alpha-Al2O3 (space group R-3c, #167), Nb-on-Al substitution (Nb_Al), charge +1, spin 1/2, about C1 symmetry, nucleus: Al with 6 O at 1.84 to 1.99 Å, 3.54 Å from the atom with the most spin by PBEsol on HSE06 geometries -> ²⁷Al quadrupolar coupling constant -3.27 MHz, spin-up minus spin-down electron count in the atom's Voronoi cell 0.007 electrons
wurtzite AlN (space group P63mc), Ti on Al's site next to Zn on Al's site, charge -1, spin 1/2, about Cs symmetry, nucleus: Al with 4 N at 1.85 to 1.90 Å, 3.19 Å from the atom with the most spin, mean of 2 alike by HSE (remark: the sign means little, as η is near 1) -> ²⁷Al quadrupolar coupling constant 2.26 MHz, quadrupolar asymmetry parameter ηQ 0.94